{"compound": "Nb2PdSi2", "space_group": "P4/mbm", "system": "(100) surface, 12.8 Å film", "method": "r2SCAN", "electronic density of states near the Fermi level (within about 0.2 eV) [states/eV per atom]": 0.661}
{"compound": "Ga2HgPo4", "space_group": "I-42m", "system": "Ga-site Zn, 1/10 substitution", "method": "PBEsol", "ΔE_sub [eV]": 0.30}
{"compound": "Pt3S3Se7V2", "space_group": "Cm", "method": "r²SCAN+D3(BJ)", "magnetic moment per atom [μB per atom]": 0.13}
{"compound": "Mn2Ag2AlS6", "space_group": "C2/m", "system": "(010) surface, 10.1 Å film", "method": "HSE06", "VBM depth below vacuum [eV]": 5.86}